| Formula | Space group | System | Theory | Remark | Result |
|---|---|---|---|---|---|
| Cu1 In1 Pt2 | I4/mmm | neutral Cu on the Pt site (CuPt), pure-element reservoirs, 32-atom supercell | HSE06 | doubtful: it includes the strain energy of another functional's geometry | E_form 0.8 eV |
| Al1 Co1 Fe1 | P3m1 | neutral Al on the Co site (AlCo) (14-fold site), supercell size: 36 atoms | r2SCAN | - | density of states within about 0.4 eV of the Fermi energy 0.597 states/eV per atom; spin polarization near E_F -36.58 %; total spin moment per cell 38.32 Bohr magnetons; maximum atom-resolved spin moment 2.848 Bohr magnetons |
| Mo2 Ta3 | R-3m | Ti substituting for Ta (TiTa) (next to 7 Mo and 7 Ta), site fraction 1/21 | PET-MAD-S 1.6 (machine-learned potential) | - | energy of substitution -0.1 eV |
| Zn5SSe2Te2 | I-4m2 | - | PBEsol | - | hole effective mass m_h* harmonically averaged over directions 0.228 m₀; Hill shear modulus 27.21 GPa; Young's modulus E in the Hill approximation 71.01 GPa; elastic modulus C11 105.5 GPa; elastic modulus C12 29.56 GPa |
| Ag3 Pd1 Sc4 (1 1 0) surface | P4/mmm | film thickness 11.8 Å | HSE03 | - | vacuum work function 3.5 eV |
| ordered Cu2Si0.75Ge0.25 | I4mm | - | PET-OMAD-S (machine-learned potential) | - | highest zone-center phonon frequency of the computed cell 339.2 cm-1; mixing enthalpy with respect to P4/nmm Cu2Ge and P4/nmm Cu2Si 4.055 meV/atom |
| Ni5 V1 (1 0 0) surface | Cmmm | film thickness 7.0 Å | OFR2 | - | vacuum work function 4.8 eV |
| Al2 Mg2 S2 Se3 | - | sheet | PBEsol | - | CBM depth below vacuum 3.2 eV |
| Hf1 Pt1 Te8 Zr2 | P3m1 | Se substituting for Te (SeTe) (site 3 of 8), site fraction 1/32 | vdW-DF-C09 | doubtful: it includes the strain energy of another functional's geometry | energy of substitution -0.7 eV |
| Cl1 I2 In1 Pb1 | Cmcm | sheet, 1L | SOGGA | - | ionisation energy 5.4 eV |
| Mo4Al3 | I4/mmm | neutral Al vacancy (next to 4 Al and 10 Mo), 35-atom cell, Al-rich | PET-MAD-S 1.6 (machine-learned potential) | - | E_form 3.3 eV |
| Ag1 Mg1 Sr1 (1 0 0) surface | P4/nmm | film thickness 6.8 Å | HSE06 | - | density of states within about 0.2 eV of the Fermi energy 0.559 states/eV per atom |
| Sc2InGaN4 | Pmmm | neutral In vacancy, 32-atom cell, from the pure elements | MACE-MPA-0 (machine-learned potential) | - | E_form 1.8 eV |
| Ag2 Ni1 Pd3 V6 | C2/m | - | MACE-MPA-0 (machine-learned potential) | - | formation energy from the elements 0.1 eV/atom |
| Bi2 Sb2 Se3 Te3 | - | sheet | HISS | - | CBM depth below vacuum 4.9 eV |
| Cd1 Mg2 S4 Zn1 | Cm | - | HSEsol | - | theoretical min. direct gap 3.135 eV |
| In2 Pd8 Zn1 | - | (110) film, thickness t ≈ 12 Å (ordered-cell indices), Tl substitution at the outermost In sites | HISS | - | vacuum work function 4.4 eV |
| Mo1 S2 Se2 W1 | Pmc21 | sheet, 2 monolayers | HSE06+D3(BJ) | - | CBM depth below vacuum 3.8 eV |
| Al1 Ga6 In5 Zn4 | C2/m | - | r2SCAN | - | mean atomic volume 19 Å^3/atom |
| Ir7 Rh3 (0 1 0) surface | C2/m | film thickness 5.7 Å | LDA | - | vacuum work function 5.2 eV |
| HfNb6Mo2 | - | (001) film, about 9 Å thick (on the ordered crystal's own axes) | r2SCAN | - | vacuum work function 3.6 eV |
| N2 S1 Se1 Sr5 | Cm | - | PBEsol | - | polycrystalline longitudinal sound velocity 4.393 km/s; transverse sound velocity v_t of the polycrystalline aggregate 2.383 km/s; Debye temperature from elastic constants 270.1 K |
| As1 Cs1 Zn1 | P63/mmc | neutral F interstitial (F_i), pure-element reservoirs, 24-atom supercell | SevenNet-l3i5 (machine-learned potential) | - | E_form -3.7 eV |
| mu-phase Ta6Ni7 | - | - | PBEsol | - | bulk modulus 238 GPa |